First-principles data

Formula, System, Functional, Remark, Result
cyclo[C(CHC)CHCHCHCHCH] adsorbed on Ru(10-15), -, optB88-vdW//rev-vdW-DF2, the same calculation in rev-vdW-DF2 missed its lab check, formation energy (against CH4(g) and H2(g)) 5.90 eV
"adsorbed O atom on CO-precovered Mo(110), CO precoverage 12.5 × 10¹⁴ cm⁻²", 1.12 nm² cell, rev-vdW-DF2, this method missed its lab check on clean surfaces, formation energy (against H2O(g) and H2(g)) -0.95 eV; change in adsorption energy from the clean surface (positive if weaker) 0.88 eV